Computed values

At the hybrid DFT (HSE06) level, C_i in beta-trisilicon tetranitride (No. 176) (μ_tot(q = +2) = 0 μB, μ_tot(q = +1) = 1 μB) (remark: such energies were too low in their lab check) shows an Eem^vert (e⁻ capture, initial q = +2) of 3.30 eV and an E_abs for hole photoemission to the valence band from q = +2 (vertical) of 2.47 eV.
At the DD-r²SCAN level, Cd_Al in alpha-aluminum(III) oxide (No. 167) (μ_tot(q = 0) = 1 μB, μ_tot(q = -1) = 0 μB) (remark: such values missed their lab check) shows an Eem^vert (e⁻ capture, initial q = 0) of 6.62 eV, a vertical absorption energy for exciting an electron from the defect at charge -1 to the conduction band of 9.09 eV, an Eem^vert (h⁺ capture, initial q = -1) of 1.06 eV and an E_abs for hole photoemission to the valence band from q = 0 (vertical) of 3.53 eV.